First-principles data

[r2SCAN+D3(BJ)] BiScSb2S3Te3 in Pm, no. 6: formation energy = -0.6 eV/atom
[TM] Ge5C3 in P-4m2, no. 115 (remark: doubtful: it includes the strain energy of another functional's geometry): formation energy = 1.0 eV/atom
[r2SCAN+D4] ZnCuO2 in I41/amd, no. 141 (remark: doubtful: it includes the strain energy of another functional's geometry): formation energy = -1.1 eV/atom
[PET-OMat-S (machine-learned potential)] HgMgS2 in Cm, no. 8: formation energy = -0.8 eV/atom
[TM] Ta2TiZr3Ge4 in Amm2, no. 38 (remark: doubtful: it includes the strain energy of another functional's geometry): formation energy = -0.8 eV/atom
[PET-OMat-S (machine-learned potential)] Fe6PtCo in P-6m2, no. 187 (remark: not the ground state): formation energy = 0.0 eV/atom
[MS1] Ga3AlNiCe in Cmcm, no. 63 (remark: doubtful: it includes the strain energy of another functional's geometry): formation energy = -0.6 eV/atom
[r2SCAN+D3(BJ)] Re3S3SeTe2 in Cm, no. 8: formation energy = -0.2 eV/atom
[N12] SnCdAg2STe3 in Cc, no. 9: formation energy = -0.2 eV/atom
[SCAN+rVV10] Al4GaP2As3 in R3m, no. 160 (remark: doubtful: it includes the strain energy of another functional's geometry): formation energy = -0.6 eV/atom
[PBEsol] CoC6N6H3 in P-31m: formation energy = 0.3 eV/atom
[MS1] Bi2SrBaO6 in Cm, no. 8: formation energy = -1.9 eV/atom